{"formula": "Hf2GeS4Se2", "sg": "Cm, monoclinic", "case": "-1.5% [010] uniaxial strain", "xc": "DFT-LDA", "strain energy [meV atom⁻¹]": 1.971, "uniaxial stress (+ tensile, − compressive) [GPa]": -1.798}